Ca3ZnF8 (space group Cmmm) by revPBE -> calculated smallest direct gap 5.930 eV
tetragonal lead titanate (space group P4mm) by PBE -> minimum optical phonon frequency ω_min at the Γ point (imaginary modes negative) 94.93 cm^-1
NiZnSnO4 (space group Imma) by r2SCAN -> net magnetic moment μ 0.00 Bohr magnetons per atom
hexagonal diamond silicon by GFN1-xTB (tight binding) -> K_0 83 GPa; vs measured: Si (diamond, Fd-3m): bulk modulus 99 GPa
monoclinic HfO2 (space group P21/c), +3% uniaxial strain along [100], other dimensions held by PBE (remark: doubtful) -> mean nearest-neighbour distance 2.112 Å, shortest O–neighbor distance in the first coordination shell 2.077 Å, longest O–X distance (X = first-shell neighbor) 2.292 Å
ZrTiSi4 (space group F222) by PBE -> average volume per atom 15.5 Å³/atom
Mg2GeZnS4 (space group P4mm), [100], [001] shear strain component = +3% by PET-OMAD-S (machine-learned potential) -> elastic strain energy 1.988 meV per atom, shear stress τ 1.196 GPa
Hf2ZrC3 (space group P21/m) by r2SCAN -> ΔE_f -1.14 eV per atom